We ran DFT-r2SCAN on KScGe<sub>2</sub>O<sub>6</sub> in #15 and found that its principal component of the electric field gradient at the potassium site is 1.97 ×10²¹ V/m², its K-site field-gradient asymmetry parameter is 0.65, its K quadrupolar coupling magnitude is 2.87 MHz, its position of the highest-frequency peak in the potassium NQR spectrum is 1.53 MHz, its principal component of the electric field gradient at the scandium site is 1.86 ×10²¹ V/m² and its Sc-site field-gradient asymmetry parameter is 0.65.
When the Zr-Ag-Zn compound Zr<sub>3</sub>Ag<sub>2</sub>Zn in #123 is calculated with DFT-r2SCAN, the principal component of the electric field gradient at the silver site is -1.39 ×10²¹ V/m², the Ag-site field-gradient asymmetry parameter is 0.00, the principal component of the electric field gradient at the zinc site is -0.21 ×10²¹ V/m², the Zn-site field-gradient asymmetry parameter is 0.00, the Zn quadrupolar coupling magnitude is 0.611 MHz and the position of the highest-frequency peak in the zinc NQR spectrum is 0.183 MHz.